Calculated properties

When Rh at the Σ19 (116)[1-10] STGB in bcc Mo (1 solute atom per 0.61 nm²) is calculated with r²SCAN (remark: not checked against measurements), the E(solute at its as-cleaved free-surface site) − E(solute on a substitutional site in bulk Mo) is -1.56 eV.
When Al(CH3)3 adsorbed on Al-terminated γ-TiAl(110) precovered with 4.4 N(CH3)2 per nm² (1.37 nm² of surface per periodic cell) is calculated with rev-vdW-DF2 (remark: this method missed its lab check on clean surfaces; an adsorbed state may be short-lived; it may split as it lands), the Ead (negative = bound) is -0.44 eV.
We ran r²SCAN on an interfacial Ge dangling bond (Si₂Ge back-bonds) at SiO2 on unstrained Si0.25Ge0.75(001) (1.4 Å into the Si0.25Ge0.75 from interface 1, total charge 0, reaction: Ge• + NH3 → Ge-NH2 + H) (remark: one path at one site in one model; the released atom ends up bonded, not free; an end point may not be fully relaxed; the products have a lower arrangement; not checked against measurements) and found that its FS energy referenced to the separated reactants, neutral dangling bond and gas-phase NH3 is 0.98 eV.
When the etch step (*O)3Si(CH3) + HF(g) + NH3(g) → (*O)2SiF(CH3) + *OH + NH3(g) (HF breaking the Si-O back bond, with NH3 as the proton's relay) on α-cristobalite SiO2(101) with 4.9 Si-CH3 per nm² (computational cell spanning 1.63 nm² in the surface plane) is calculated with transition-state theory on RPBE//r2SCAN+rVV10 (remark: r2SCAN+rVV10 missed its lab check on barriers; the saddle may be that of another motion), the log10 of the rate constant in s⁻¹ for passage from the adsorbed state through the TS at 25 °C is -18.9, the log10 of the rate constant in s⁻¹ for passage from the adsorbed state through the TS at 250 °C is -6.1 and the log10 of the rate constant in s⁻¹ for passage from the adsorbed state through the TS at 600 °C is 0.6.
We ran HSE06 + one-dimensional multiphonon theory on C on O's site next to interstitial H in beta-Ga2O3 (C2/m) (on the O site with 3 Ga neighbours at a mean 1.91 Å, net spin 0 μB at charge +3 and 1 μB at charge +2, in a metastable form at charge +3) (remark: it has rearranged away from the named sites; one charge is never the lowest (negative U); from an extrapolated curve; other routes probably dominate; such values missed their lab check badly, and real capture can be far faster) and found that its direct nonradiative multiphonon electron capture cross section at room temperature, initial charge state +3 is 1.8e-15 cm², its direct nonradiative multiphonon electron capture cross section at T = 150 K, initial charge state +3 is 1.7e-15 cm², its direct nonradiative multiphonon electron capture cross section at T = 450 K, initial charge state +3 is 2e-15 cm², its direct multiphonon electron capture coefficient at room temperature for the defect in charge state +3 is 4e-08 cm³/s and its Ea of the electron capture cross section around 300 K, defect initially in charge state +3 is 0.01 eV.
We ran HSE06 on H-decorated N_Si near the (001) Si–HfO2 interface (interface 2 (lower Si(001) face in contact with HfO2), 8.2 Å into the Si) (remark: one site in one model; the passivant doesn't stay bonded at the defect; not checked against measurements) and found that its binding energy of H relative to a free H atom (positive if bound), charge state 0 before and after binding is 2.90 eV, its Eb vs. free H atom (EF = EV of Si, positive if bound) is 2.52 eV, its energy gained on binding a free hydrogen atom when the Fermi level lies at silicon mid-gap is 2.90 eV and its binding energy Eb with respect to a free H atom (EF at the Si CBM, Eb > 0 if bound) is 2.72 eV.
We ran RPBE-D3//r2SCAN+rVV10 on CO adsorption complex on hydroxylated α-Al2O3(0001) (5.1 terminal OH/nm², 5.1 bridging OH/nm²) (undissociated, 0.73 molecules/nm²) (remark: not checked against measurements) and found that its energy of adsorption, negative when adsorption is favorable is -0.25 eV.
When an O atom (bonded to 3 Ga; 2.98 Å from the defect) at an O vacancy holding two H (charge +2; as one H on metal and a hydroxyl; the missing O was bonded to 1 In and 2 Ga; nearest metals Ga at 1.8 Å, Ga at 1.9 Å, In at 2.5 Å, Ga at 3.2 Å and Ga at 3.6 Å) in amorphous In-Ga oxide (In:Ga = 1:5) is calculated with LAK on r2SCAN geometries (remark: such values missed their lab check; a learned potential made the glass; the sign means little, as η is near 1), the C_Q(¹⁷O) is -4.66 MHz.